Simulation summary

At the PBEsol level, Mg₄SnSe₅ (magnesium tin selenide) [Immm] shows a calculated minimum vertical band gap of 1.175 eV.